Within r2SCAN with HSE06 band edges, a F atom occupying an O lattice site (FO) in AgNO3 in R3c, No. 161 (atomic chemical potentials pinned by the products of host decomposition) is found to have a defect formation energy at the valence band maximum (q = +1) of 0.94 eV, a defect formation energy at the valence band maximum (q = 0) of 1.90 eV and a defect formation energy at the valence band maximum (q = -1) of 3.43 eV.